First-principles data

According to HISS, Be on Hf's site in monoclinic HfO2 (P21/c) (net spin 0 μB at charge 0 and 1 μB at charge -1, in a metastable form at charge -1) (remark: it has rearranged away from the named sites; the same atoms are lower as another defect; a lower electronic state was found; one charge is never the lowest (negative U); the carrier changes its orbital on the way; one vibration describes it poorly; such barriers missed their lab check, and real ones can be far lower) has a Marcus barrier height for electron trapping at the defect with charge 0 of 0.00 eV.